Computed values

[r2SCAN] Hf2TiWSi4 [Pmmm], at 12 GPa: volume = 14.7 Å³/atom
[PET-OMat-S (machine-learned potential)] rock-salt TiN [Fm-3m], +1% uniaxial strain along [001], other dimensions held: energy relative to the unstrained cell = 1.511 meV/atom, uniaxial stress, positive in tension = 4.946 GPa
[LDA] ZrTiSi4 [Pmmn, orthorhombic], +1% (010) biaxial strain: density of states within about 0.4 eV of the Fermi level = 0.270 states/eV per atom, energy relative to the unstrained cell = 2.399 meV/atom, mean in-plane stress, positive in tension = 2.594 GPa
[GLLB-SC] HfZr3O8 [P-4m2, tetragonal]: mean electron effective mass = 1.12 m_e
[PBE] Sn4Ge2SeTe5 [P3m1, trigonal], -1.5% (0001) biaxial strain: energy relative to the unstrained cell = 3.140 meV/atom, mean in-plane stress, positive in tension = -1.058 GPa
[PBE] ZrWMo2N4 [P2/m, monoclinic], +3% [010] uniaxial strain: density of states within about 0.2 eV of the Fermi level = 0.463 states/eV per atom
[PBE] HgZnS2 [P3m1, trigonal], +1.6% axial strain along [0001] at fixed cross-section: theoretical band gap = 0.29 eV
[r2SCAN] fcc ruthenium: density of states at the Fermi level = 1.036 states/eV per atom, mean Fermi velocity = 7.078 10⁵ m/s, shear modulus (Hill average) = 202.8 GPa, Young's modulus (Hill average) = 505.9 GPa, elastic constant C11 = 511.1 GPa, elastic constant C12 = 244.3 GPa; vs measured: Ru (P63/mmc): Young's modulus = 414 GPa (annealed); Ru (hcp, P63/mmc): shear modulus = 173 GPa
[PBE] ScAlN2 [P4/mmm, tetragonal], -1% (110) biaxial strain: lattice constant a = 3.058 Å, lattice constant c = 4.308 Å, density = 4.121 g/cm³, mean distance to the nearest neighbour = 2.144 Å, shortest distance from N to its first shell of neighbours = 2.144 Å, longest distance from N to its first shell of neighbours = 2.180 Å
[r2SCAN] Zr2MoSnTe8 [P2/m, monoclinic]: net magnetic moment = 0.13 μB/atom
[MS2] PbGe2SiTe5 [P3m1] (remark: doubtful): density of states within about 0.2 eV of the Fermi level = 0.403 states/eV per atom
[PBE+D3(BJ)] AlBP2 [P-6m2, hexagonal]: density = 2.119 g/cm³, mean distance to the nearest neighbour = 2.094 Å, lattice constant a = 3.628 Å, lattice constant c = 6.857 Å, mean distance from the P site to its 3 nearest neighbours = 2.094 Å